Pb2AgYS4 (P2/m)
functional: DFT (LDA)
compression modulus: 76 GPa

Na8SeO3 (Pm-3m)
functional: DFT (PBEsol)
compression modulus: 38 GPa

Ag2MgBa (R-3m)
functional: PET-OMat-S (machine-learned potential)
compression modulus: 33 GPa

SnCs2Cl4Br2 (I4/mmm)
functional: PET-MAD-S 1.6 (machine-learned potential)
compression modulus: 12 GPa

ordered NiGa0.5Al0.5 (P4/mmm)
functional: DFT (PBEsol)
compression modulus: 175 GPa

Ga2PtCuTi2 (P-6m2)
functional: SevenNet-l3i5 (machine-learned potential)
compression modulus: 140 GPa

LaY3PSbBi2 (Pm)
functional: PET-MAD-S 1.6 (machine-learned potential)
compression modulus: 55 GPa

In3Pd2Au (P4/mmm)
functional: DFT (PBEsol)
compression modulus: 121 GPa

SnZn2Te4 (I-4)
functional: DFT (PBEsol)
compression modulus: 33 GPa

Al6Ga3ZrHf2 (Fmmm)
functional: MACE-MPA-0 (machine-learned potential)
compression modulus: 104 GPa

ordered Sr0.5Ca0.5ScPO (Pm)
functional: MACE-MPA-0+D3(BJ) (machine-learned potential)
remark: doubtful: it relaxed to a cell whose proportions differ from the given one's by over 8%
compression modulus: 67 GPa

Mg4Sb2O (I4/mmm)
functional: MACE-MPA-0 (machine-learned potential)
compression modulus: 58 GPa

GaKH2 (Cmcm)
functional: PBEsol0
compression modulus: 22 GPa

RhEuSi (P4/nmm)
functional: DFT (PBEsol)
compression modulus: 75 GPa

InIr3 (Pm-3m)
functional: DFT (LDA)
compression modulus: 293 GPa

Pt2YSr (Amm2)
functional: PET-MAD-S 1.6 (machine-learned potential)
compression modulus: 67 GPa

CoPtSi (F-43m)
functional: DFT (r2SCAN)
compression modulus: 221 GPa

In3GaAl3P7 (R3m)
functional: DFT (PBEsol)
compression modulus: 77 GPa

Er4Au3Li (P4/mmm)
functional: PET-OMat-S (machine-learned potential)
remark: not the ground state
compression modulus: 60 GPa

ScAsO4 (Cmmm)
functional: PET-OMAD-S (machine-learned potential)
compression modulus: 188 GPa

MoAs2 (C2/m), under an applied pressure of 5 GPa
functional: DFT (r2SCAN)
compression modulus: 174 GPa

NaRb2P (P63/mmc)
functional: DFT (LDA)
compression modulus: 19 GPa

Al2LaScSi2 (P-3m1)
functional: DFT (PBEsol)
compression modulus: 87 GPa

H2GaBr5 (P1)
functional: rVV10
compression modulus: 9 GPa